First-principles data

diamond cubic Si in Fd$\bar{3}$m, Pt$_{\mathrm{Si}}$–C$_{\mathrm{Si}}$, charge -1, spin 1/2, about Cs symmetry, nucleus: Si with 4 Si at 2.35 to 2.37 Å, 5.96 Å from the atom with the most spin, mean of 2 alike / HSE / integrated spin magnetization in the atom's Voronoi volume: 0.019 electrons / s-projected spin magnetization within the atom's PAW sphere: 0.003 electrons / p-projected spin magnetization within the atom's PAW sphere: 0.006 electrons